When Ge (Fd-3m) with O on 0.781% of the Ge sites (3.4×10²⁰ cm⁻³) (periodic array of neutral dopants, at the undoped r2SCAN lattice, second-lowest competing form, site symmetry -43m) is calculated with r²SCAN (remark: not checked against measurements), the ΔE relative to the preferred form with site symmetry mm2 is 0.32 eV, the interatomic distance from O averaged over its first nearest neighbors (1NN) is 2.231 Å and the displacement of the O atom from its ideal lattice site is 0.00 Å.